Calculations on KZn2AlO4 in I-42m with DFT-PBEsol yield an E_form of -1.92 eV atom⁻¹.